DFT results

* CH3CH2OH* → CH3CHOH* + H* on Ru(0001) precovered with 5.9 CH3/nm², surface cell area 1.02 nm²: r2SCAN+rVV10//rev-vdW-DF2 (remark: the same calculation in rev-vdW-DF2 missed its lab check on clean surfaces' barriers) activation energy (Ea) relative to the adsorbed reactant state 0.78 eV, Ea of the reverse step, with the products adsorbed apart as the reference 0.86 eV, ETS − E(gas-phase reactant) 0.22 eV